Task: estimate the r2SCAN+rVV10 result for the etch step (*N)SiF3 + H(g) → *NH + SiF3(g) (H• breaking the last Si-N back bond, from the N side; once the site has reacted with 2 HF) on non-crystalline Si3N4 with areal densities of 4.3 fluorine atoms/nm² and 4.3 NH groups/nm² (at a site with one Si that starts bonded to F at 1.57, F at 1.58, F at 1.58 and N at 1.67 Å, whose 1.67 Å bond breaks, 1.16 nm² cell) (remark: its edge-sharing tetrahedra may be unusually reactive; one patch of a glass that a learned potential made; one site of one small amorphous model; the surface is metastable, as it has a lower form).
Answer: length of the new N-H bond in the product 1.01 Å